Calculated properties

crystal, symmetry, case, method, remark, highest zone-center phonon [cm-1]
GeSi6C, P3m1, -, PET-OMat-S (machine-learned potential), without LO-TO splitting, 619
Fe2Pt3, I4/mmm, -, EAM (force field), without LO-TO splitting, 231
Be3MgSeTe3, R3m, -1.6% [0001] uniaxial strain, DFT (r2SCAN), without LO-TO splitting, 543
In2Al2P3As, P-4m2, +3% uniaxial strain along [110], PBEsol+D3(BJ), without LO-TO splitting, 419